1. rock-salt GaTe [Fm-3m], neutral Te-on-Ga antisite, 32-atom cell: revPBE density of states within about 0.4 eV of the Fermi energy 0.386 states/eV per atom
2. rhombohedral GeSi<sub>7</sub> [#146]: rSCAN density of states within about 0.4 eV of the Fermi energy 0.093 states/eV per atom